First-principles data

At the harmonic transition-state theory on RPBE//rev-vdW-DF2 level, SiClCH3* dissociation to SiCH3* + Cl* at the (0001) surface of ruthenium shows a log10(k_1/s⁻¹), forward step, T = 200 °C of 11.8, a log10(k_1/s⁻¹), forward step, T = 300 °C of 11.9, a log10(k_1/s⁻¹), forward step, T = 400 °C of 12.0 and a log10 of the reverse rate coefficient in s⁻¹ per surface site at 300 °C, for unit coverages of the reacting species of 6.3.
According to harmonic transition-state theory on RPBE//rev-vdW-DF2, the dissociation step *SiH2N(CH3)2 → *N(CH3)2 + *SiH2 on the (111) facet of Mo has a log10(k_1/s⁻¹), forward step, T = 200 °C of 9.0, a log10(k_1/s⁻¹), forward step, T = 300 °C of 9.9, a log10(k_1/s⁻¹), forward step, T = 400 °C of 10.5 and a log10 of the reverse rate coefficient in s⁻¹ per surface site at 300 °C, for unit coverages of the reacting species of 9.0.
According to harmonic transition-state theory on RPBE//rev-vdW-DF2, the reaction Rh(acac)(CO)2* → Rh(CO)2* + acac* on Rh(111) precovered with 1.3 acac per nm² (1.57 nm² cell, acac: acetylacetonate) (remark: may be too fast, as any rise to the separated fragments isn't counted) has a log10(k_1/s⁻¹), forward step, T = 200 °C of 5.3, a log10(k_1/s⁻¹), forward step, T = 300 °C of 6.9, a log10(k_1/s⁻¹), forward step, T = 400 °C of 8.0 and a log10 of the reactive sticking probability at 300 °C, assuming no blocking by the layer of -11.4.
At the harmonic transition-state theory on rev-vdW-DF2 level, the conversion of adsorbed MoO2(NH2)Br to adsorbed MoO2(HBr)(NH) on Mo/N-terminated β-Mo2N(001) (remark: this method missed its lab check on barriers; the program warned about an electronic state; only an estimate, as no saddle converged) shows a log10(k_1/s⁻¹), forward step, T = 200 °C of -13.5, a log10(k_1/s⁻¹), forward step, T = 300 °C of -8.4, a log10(k_1/s⁻¹), forward step, T = 400 °C of -4.9 and a log10 k_r (s⁻¹) for the reverse reaction at 300 °C of 13.1.